compound  space group  system  theory  remark  result
α-molybdenum ditelluride  -  Ge_Mo center  r2SCAN+rVV10 with HSE06 band edges  a charge may not be stable  q_max (stable charge states) 2 e; lowest value of q among the stable charge states -2 e
sapphire (aluminium oxide)  -  Sc_Al center, charge -1, spin 1/2, about C1 symmetry, nucleus: Al with 6 O at 1.84 to 2.00 Å, 2.85 Å from the atom with the most spin  HSE06 hybrid DFT  the isotropic part lacks core polarization  ²⁷Al isotropic hyperfine coupling constant 6.95 MHz; ²⁷Al dipolar hyperfine coupling b (A∥ = a_iso + 2b) 0.59 MHz
amorphous indium-gallium oxide (1:1 In:Ga)  -  O atom (bonded to 3 In and 1 Ga; 3.45 Å from the defect) at an O vacancy (charge +2; the missing O was bonded to 2 In and 1 Ga; nearest metals In at 1.9 Å, In at 2.3 Å, Ga at 2.6 Å, Ga at 3.1 Å and In at 3.2 Å)  LAK on r2SCAN geometries  such values missed their lab check; a learned potential made the glass  ¹⁷O QCC (C_Q) -2.52 MHz
(10-10) face of AlN whose topmost Al atoms each carry one OH and whose topmost N atoms each carry one H  -  gain peak (mostly the bend of OH bonded to Al and Hf) in the infrared difference spectrum (after less before, reacting groups only, field normal to the surface, 20 cm-1 line width) of the step O-H* + Hf(NMe2)4 → O-Hf(NMe2)3* + HNMe2, 0.9 nm² supercell  r2SCAN+rVV10  noisy force constants; the product may have lower forms  harmonic vibrational wavenumber ν̃ 1043 cm-1
the gas-phase dissociation Pt(CO)3(CNMe)⁺ → Pt(CO)3 + CNMe⁺  -  CNMe: methyl isocyanide  ωB97M-V//ωB97X-D3(BJ)  not checked against measurements  energy change on dissociation at 0 K 4.92 eV
an In vacancy near the interface of pseudomorphic In0.5Ga0.5As on InP(001)  -  8.1 Å into the In0.5Ga0.5As from interface 1, at a site bonded to 4 As  HISS  one site in one model; one charge is only metastable; the defect moves or rebonds away from this site; not converged with the cell's size; the same calculation in HSE06 missed its lab check  thermodynamic charge transition level ε(+1/0) referenced to the In0.5Ga0.5As valence band maximum 1.03 eV
CH3CH2CH2CH* → CH3CH2CH2C* + H* on Pt(111)  -  -  RPBE//rev-vdW-DF2  not checked against measurements  reaction energy E_rxn, non-interacting separate adsorbates -0.68 eV
baddeleyite (zirconium oxide)  -  Mg_Zr-F_O associate, charge 0, spin 1/2, on the O site with 3 Zr at a mean 2.09 Å, about C1 symmetry, nucleus: O with 1 Mg at 2.18 Å and 2 Zr at 2.20 to 2.25 Å, with the most spin  HSE06 hybrid DFT  this charge is never the stable one  p-orbital spin population in the atom's PAW sphere 0.690 electrons
molybdenum (Mo)  Im-3m  cleavage along a (100) plane decorated with N interstitials, nitrogen sheet concentration 2.52/nm², equivalent to 1 in every 4 primitive planar cells, neutral supercell, split at an interlayer distance of 1.58 Å  r2SCAN meta-GGA  r2SCAN probably overstates the clean faces' magnetism  cleavage stress σ at an opening of 2.2 Å (unrelaxed) 11.1 GPa
gas-phase dissociative attachment (e + TeCl(NiPr2) → NiPr2 + TeCl⁻)  -  -  B2GP-PLYP-D3(BJ)//ωB97X-D3(BJ)  not checked against measurements  thermochemical reaction threshold ΔE(0 K) -0.21 eV
amorphous gallium-zinc oxide (2:1 Ga:Zn)  -  O atom (bonded to 3 Ga and 1 Zn at 1.90 to 2.05 Å), quenched, defect-free, sample ID 4  r2SCAN with semicore states  such values missed their lab check; a learned potential made the glass  ¹⁷O QCC (C_Q) 2.00 MHz
amorphous Y2Si2O7  -  one Ar atom, at one cell's bottleneck, in a ring of 2 Y, 3 Si and 5 O atoms, centred 1.68 Å from the nearest atom of the undisturbed glass, closest contact Ar to O 2.43 Å  rev-vdW-DF2 on r2SCAN+rVV10 geometries  not checked against measurements; a learned potential made the glass  permeation barrier (highest point on the lowest-barrier path through the glass, relative to the free gas) 3.12 eV; Ea for diffusion (highest transition state on the easiest route through the glass vs. the most stable site) 2.54 eV
bare (110)-oriented tantalum surface  -  surface Ta atom (bonded to 10 Ta, and to Cl and Si of the adsorbate; 0.1 Å above the adsorbate-free surface's top heavy atom) beside the adsorbed product of the step SiH2Cl* → SiH2* + Cl* (earlier: SiH2Cl2 dissociates at its bond to Cl), surface concentration Γ = 0.81 nm⁻²  RPBE ΔSCF on r2SCAN+rVV10 geometries  its lab check passed, but had no case like this; the product may have lower forms  Ta 4f7/2 binding energy (referenced to the Fermi level, calibrated to one measured line) 22.04 eV; Ta 4f7/2 BE shift from the substrate signal 0.47 eV
polar Pca2₁ Hf0.5Zr0.5O2 with cation-site Al and anion-site H fractions of 3.12% and 1.56% respectively  -  at zero stress, single quasirandom Zr16Hf15AlO63H supercell without domain walls, tensor axes: 1 long axis, 3 along P (P = 0 in fluorite)  DFT-LDA  not checked against measurements  elastic constant C11 403 GPa; elastic constant C22 396 GPa; elastic constant C33 375 GPa; elastic constant C23 134 GPa; elastic constant C13 128 GPa; elastic constant C12 165 GPa
amorphous indium-gallium oxide (3:1 In:Ga)  -  O atom (bonded to 2 In and 1 Ga; 2.52 Å from the defect) at an O vacancy (charge +2; the missing O was bonded to 3 In and 1 Ga; nearest metals In at 2.1 Å, In at 2.2 Å, In at 2.6 Å, Ga at 2.6 Å and In at 3.6 Å)  r2SCAN meta-GGA  not checked against measurements; a learned potential made the glass; without the cell's charged background, about 0.2 eV higher per unit of positive charge; with the core hole its sign may differ  ΔEB(O 1s, initial state) with respect to the pristine-film O average 0.10 eV; initial-state oxygen 1s core-electron binding energy minus that of the same atom without the defect 0.34 eV
zincblende zinc(II) sulfide  F-43m  Cr_i center  DD-RSH-CAM  a lower state may be missing; this method missed its lab check on levels  ZPL position for electron capture by a center of charge +2 2.34 eV; lattice reorganization energy λ (e⁻ capture, initial q = +2) 0.75 eV; peak emission energy Eem for electron capture at charge +2 (if radiative) 1.59 eV; emission FWHM at room temperature for electron capture in charge state +2 0.48 eV
adatom-reconstructed clean Ge(111)-2×2  -  reaction PH2C(CH3)3(g) → PH2* + C(CH3)3* (dissociative adsorption; PH2 goes to the Ge rest atom and C(CH3)3 to the Ge adatom) at an adatom and the nearest rest atom (bare Ge and bare Ge), surface cell area 1.66 nm²  rev-vdW-DF2//r2SCAN+rVV10  not checked against measurements; other bonds change too  reaction energy from separated reactants to product -0.87 eV
reduced-density amorphous InGaZnO4 (ρ = 4.75 g cm⁻³)  -  O atom (neighbours Zn at 1.82 Å (which has 3 O), In at 2.10 Å (5 O), In at 2.23 Å (5 O); 3.91 Å from the defect) at an O vacancy (charge 0; the missing O was bonded to 3 In and 1 Ga; nearest metals In at 2.0 Å, Ga at 2.0 Å, In at 2.2 Å, In at 2.5 Å and Zn at 3.5 Å)  LAK with a full core hole on r2SCAN geometries  such values missed their lab check; a learned potential made the glass  O K-edge onset energy relative to that of the same atom in the defect-free cell -0.45 eV; defect-induced shift of the same atom's O K-edge absorption centroid -0.10 eV
SiCl3N(C(CH3)(NCH3))(CH3)/NiSi(010) (Ni/Si-terminated, b < a < c)  -  -  optB88-vdW//rev-vdW-DF2  the same calculation in rev-vdW-DF2 missed its lab check; a lower, chelated state may have been missed  surface binding energy of the adsorbate, Eb (negative if bound) -1.76 eV; formation energy with gas-phase CH4, NH3, SiH4, HCl and H2 molecules as reference -0.45 eV
orthorhombic Hf0.5Zr0.5O2(100) on amorphous SiO2  -  Zr atom (bonded to 7 O at 2.05 to 2.45 Å; 2.4 Å from the defect's centre; 4.2 Å into the orthorhombic Hf0.5Zr0.5O2 from the interface) at an O vacancy (charge +2; 3.0 Å into the orthorhombic Hf0.5Zr0.5O2 from the interface) in a stack  HSE06 hybrid DFT  one small model of the interface; the alloy is an ordered stand-in  ground-state Zr partial charge from intrinsic atomic orbitals 1.60 e
reaction HCOOH* → HCO* + OH* on Ru(10-15) precovered with 2.2 tmm per nm²  -  1.35 nm² cell, tmm: trimethylenemethane  optB88-vdW//rev-vdW-DF2  the same calculation in rev-vdW-DF2 missed its lab check on clean surfaces' barriers; the layer rearranges into a lower form than its reference; an adsorbed state may be short-lived; the layer has a lower arrangement that the search missed; counts from the reactant's rearranged layer; the search may have missed a lower arrangement of the layer  activation energy from the adsorbed reactant 0.45 eV
cubic In2O3 (space group Ia-3) in which Te replaces 3.12% of the In atoms (9.5×10²⁰ cm⁻³)  -  neutral dopants periodically arranged on sites of symmetry 3 with 6-fold oxygen coordination, undoped lattice constants from r2SCAN, SOC omitted  HSE06 on r2SCAN geometries  not checked against measurements; another form is close in energy, and other methods may prefer it; one dopant per cell can't show mixed charge states  free electrons per dopant 1
CuAl2  I4/mcm  randomly placed Nb atoms on Al sites, 2.9 per 100 lattice sites, or 4% of the Al sites  LDA on PBEsol geometries  many defects may have changed form on relaxing  electronic density of states at the Fermi energy, N(EF) 0.34 states/(eV atom)
reaction 1/2 [Cu(Me-amd)]2(g) → Cu(s) + CH3CHNCH3(g) + HCN(g) + 1/2 H2(g)  -  Me-amd: N,N'-dimethylacetamidinate  optB88-vdW//rev-vdW-DF2  this method missed its lab check, putting depositions too far uphill  reaction free energy at 200 °C with each gas at 1 bar -0.38 eV; reaction free energy at 300 °C with each gas at 1 bar -0.69 eV; reaction free energy at 400 °C with each gas at 1 bar -1.01 eV
acac dissociation from adsorbed Ir(acac)(CO)2 into Ir(CO)2* + acac* on O-precovered Ir(211) (7.7 O/nm²)  -  1.82 nm² cell, acac: acetylacetonate  r2SCAN+rVV10//rev-vdW-DF2  the same calculation in rev-vdW-DF2 missed its lab check on clean surfaces' barriers; an adsorbed state may be short-lived; it may split as it lands  activation energy from the adsorbed reactant 0.85 eV
Ta solute at the Σ9 (221)[1-10] STGB in fcc Rh  -  1.15 at/nm² of solute  r2SCAN meta-GGA  this method missed its lab check  impurity segregation energy at its preferred segregation site, relative to its preferred site in bulk rhodium (negative if bound) -0.21 eV
wurtzite gallium(III) nitride  -  In_Ga-Be_Ga associate, charge -1, atom: In with 4 N at 2.09 to 2.13 Å, part of the defect  HSE06 ΔSCF on r2SCAN geometries  such values missed their lab check, which had only other elements  In 3d binding energy minus that of indium substituting for gallium in charge state 0 -0.45 eV
amorphous In-Ga oxide (In:Ga = 1:2)  -  O atom (neighbours Ga at 1.87 Å (which has 4 O), Ga at 1.88 Å (4 O), Ga at 1.97 Å (4 O)), defect-free, quenched sample 8, 1 eV broadening, energy scale calibrated to ZnO's measured peak  r2SCAN with half a core hole  such values missed their lab check; a learned potential made the glass  O K-edge onset energy (σ = 0.25 Mb) 533.24 eV; O K-edge XAS centroid (528–548 eV) 538.97 eV; O K-edge XAS peak position (1st of 2 peaks) 536.5 eV; O K-edge XAS peak position (peak 2 of 2) 546.1 eV
O dangling bond (backed by two Hf) near the interface of amorphous HfO2 on monolayer WSe2  -  1.2 Å into the amorphous HfO2 from interface 2, total charge 0, reaction: O-H + H′2 → O-H′ + HH′  HISS  one path at one site in one model; an end point may not be fully relaxed; the path dips below its start; not checked against measurements  reaction energy 0.00 eV
beta-gallia  C2/m  Pd_Ga center, charge state +1, on the octahedral gallium site  r2SCAN meta-GGA  -  Pd off-centering distance d_off 0.08 Å
gaseous Te(vinyl)  -  name: vinyltellurium  G0W0@ωB97X-D3(BJ)//ωB97X-D3(BJ)  not checked against measurements  ionization energy of occupied level 1, counted from the highest, degenerate levels grouped 8.0 eV; ionization energy of occupied level 2, counted from the highest, degenerate levels grouped 8.4 eV; ionization energy of occupied level 3, counted from the highest, degenerate levels grouped 8.9 eV; ionization energy of occupied level 4, counted from the highest, degenerate levels grouped 10.9 eV; ionization energy of occupied level 5, counted from the highest, degenerate levels grouped 11.4 eV; ionization energy of occupied level 6, counted from the highest, degenerate levels grouped 14.6 eV
gas-phase protolysis Pt(MeCp)(CH3)2F + HF → Pt(MeCp)(CH3)F2 + CH4  -  -  transition-state theory with Eckart tunneling on PBE0-D3(BJ)//ωB97X-D3(BJ)  the same calculation in ωB97M-V missed its lab check on rates; part of the path wasn't followed, so the barrier may be higher  log10 rate constant (cm3 molecule-1 s-1, 100 °C, high-P limit) -33.4; log10 rate constant (cm3 molecule-1 s-1, 200 °C, high-P limit) -29.1; log10 rate constant (cm3 molecule-1 s-1, 300 °C, high-P limit) -26.3; log10 rate constant (cm3 molecule-1 s-1, 400 °C, high-P limit) -24.3